Computed values

| compound | symmetry | case | functional | density of states within about 0.2 eV of the Fermi level [states/eV per atom] | spin polarisation near the Fermi level [%] | largest spin moment on one atom [μB] |
|---|---|---|---|---|---|---|
| L12 Fe3Pt | Pm-3m | (311) surface, 6.6 Å film | r²SCAN | 0.819 | -67.71 | 3.271 |